Simulation summary

| compound | system | theory | remark | result |
|---|---|---|---|---|
| oxidative attack of H2SO5 on the Si–Ge bond of the SiH(GeH3)(OH)–GeH3 cluster model of SiGe in water | 3 extra explicit H2O, preassociated etchant at 1 mol/L, multistep oxidation | r2SCAN-D4/SMD//B3LYP-D4 | this method missed its lab check; ωB97M-V's barriers for Ge and SiGe are far above those from measured etch rates | effective activation Gibbs energy at 25 °C (maximum rise above the lowest preceding minimum, reactants included) 67.4 kJ mol⁻¹; log10(k_Eyring/s⁻¹) per bond at 25 °C with 1 mol/L pre-associated etchant 1.0 |
| Si–Si bond oxidation in Si(SiH3)F2-SiH3 (Si cluster model) by aqueous HO2⁻ | 1 further explicit water, etchant at 1 mol/L, an alternative to the lowest path found, multistep oxidation | PBE0-D3(BJ)/SMD//B3LYP-D4 | this method missed its lab check; rough, as a constrained structure stands in for a saddle; with so few waters the barrier may be far off | effective activation Gibbs energy at 25 °C (maximum rise above the lowest preceding minimum, reactants included) 29.5 kJ mol⁻¹ |
| the aqueous cleavage of the Si-C bond of SiF3-CH2OH (a cluster model of a low-k film, as made or after a plasma) by HF | 3 further explicit waters, etchant at 1 mol/L, an alternative to the lowest path found, associative path | r2SCAN-D4/SMD//B3LYP-D4 | this method missed its lab check | effective activation Gibbs energy at 25 °C (maximum rise above the lowest preceding minimum, reactants included) 114.3 kJ mol⁻¹ |
| aqueous oxidation of the Si-H bond of Si-H at a corner of a ten-atom cage cut from silicon and capped with H, as on a (111) face (a cluster model of silicon) by H2O2 | +3 explicit H2O, 1 M etchant, 1-step oxidation, alternative to the lowest route found | ωB97M-V/SMD//B3LYP-D4 | this method missed its lab check | effective activation Gibbs energy at 25 °C (maximum rise above the lowest preceding minimum, reactants included) 150.2 kJ mol⁻¹ |
| breaking of an edge Si-H bond in SiH-H by the HF2⁻ anion in water, on a ten-atom silicon cage with H caps mimicking a (100) face | with 3 extra explicit water molecules and 1 M etchant, via an associative route | PBE0-D3(BJ)/SMD//B3LYP-D4 | this method missed its lab check | effective activation Gibbs energy at 25 °C (maximum rise above the lowest preceding minimum, reactants included) 86.8 kJ mol⁻¹; log10 of the Eyring rate constant per bond (s⁻¹) at 25 °C and 1 M etchant -2.4 |
| SiF2-Si bond along an edge of a ten-atom silicon cage with H caps, as on Si(100), under aqueous H2O2/HCl oxidation | 3 more H2O in the explicit shell, preassociated etchant at 1 mol/L, alternative to the lowest route, oxidation in one elementary step | LC-ωPBE-D3(BJ)/SMD//B3LYP-D4 | this method missed its lab check | effective activation Gibbs energy at 25 °C (maximum rise above the lowest preceding minimum, reactants included) 93.5 kJ mol⁻¹ |
| rupture of the Ti–O linkage of Ti(OH)3–OSi(OH)3 (a molecular model of titanium silicate) on reaction with H3PO4 in water | pathway other than the lowest located, new ligand first coordinates at the metal center, 3 additional waters treated explicitly, 1 molar etchant | ωB97M-V/SMD//B3LYP-D4 | this method missed its lab check; the metal has fewer neighbors than in many solids, so may react far more easily than its film; the metal may hold too few waters; ωB97M-V's barriers on metals are below measured ones; forms with a further bridge, which can be much lower, were left out | effective activation Gibbs energy at 25 °C (maximum rise above the lowest preceding minimum, reactants included) 49.5 kJ mol⁻¹ |
| the aqueous cleavage of the Si-N bond of SiF3-N(CH3)SiH3 (a cluster model of SiCN) by H3PO4 | 3 further explicit waters, etchant at 1 mol/L, an alternative to the lowest path found, associative path | ωB97M-V/C-PCM//B3LYP-D4 | this method missed its lab check; rough, as a constrained structure stands in for a saddle; ωB97M-V's Si-N barriers are far below those from measured etch rates | effective activation Gibbs energy at 25 °C (maximum rise above the lowest preceding minimum, reactants included) 50.8 kJ mol⁻¹ |
| the aqueous cleavage of the Si-N bond of SiF3-NHSiH3 (a cluster model of silicon nitride) by OH⁻ | 4 further explicit waters, etchant at 1 mol/L, associative path | DLPNO-CCSD(T)/CBS//B3LYP-D4 plus ωB97M-V/SMD solvation | this method missed its lab check; ωB97M-V's Si-N barriers are far below those from measured etch rates | effective activation Gibbs energy at 25 °C (maximum rise above the lowest preceding minimum, reactants included) 59.3 kJ mol⁻¹; log10 of the Eyring rate constant per bond (s⁻¹) at 25 °C and 1 M etchant 2.4 |
| Ta–O bond cleavage in TaO(OH)2-OTaO(OH)2 (a cluster model of Ta2O5) by NH3 in aqueous solution | 3 additional explicit water molecules, 1 M etchant, pathway in which the metal first binds the incoming group | ωB97M-V/SMD//B3LYP-D4 | this method missed its lab check; the metal has fewer neighbors than in many solids, so may react far more easily than its film; the metal may hold too few waters; ωB97M-V's barriers on metals are below measured ones; forms with a further bridge, which can be much lower, were left out | Gibbs energy of activation at 25 °C taken as the largest increase from the reactants or any preceding minimum on or off the reaction path 68.3 kJ mol⁻¹; log10 of the Eyring rate constant per bond (s⁻¹) at 25 °C and 1 M etchant 0.8 |
| aqueous cleavage of the Si-Si bond of SiH(OSiH3)2-SiH3 (a cluster model of silicon's native oxide) by F⁻ with NH4⁺ | microsolvated by 3 additional H2O, c(preassociated etchant) = 1 mol/L, associative path | r2SCAN-D4/SMD//B3LYP-D4 | this method missed its lab check; B3LYP-D4 and ωB97M-V disagree, so the saddle may be misplaced | effective activation Gibbs energy at 25 °C (maximum rise above the lowest preceding minimum, reactants included) 60.3 kJ mol⁻¹; log10(k_Eyring/s⁻¹) per bond at 25 °C with 1 mol/L pre-associated etchant 2.2 |
| aqueous-phase reaction SiF3-Si(GeH3)3 + OH⁻ (Si–Si cleavage, SiGe cluster model) | with 3 extra explicit water molecules and 1 M etchant, via an associative route other than the lowest route identified | LC-ωPBE-D3(BJ)/SMD//B3LYP-D4 | this method missed its lab check | effective activation Gibbs energy at 25 °C (maximum rise above the lowest preceding minimum, reactants included) 67.4 kJ mol⁻¹ |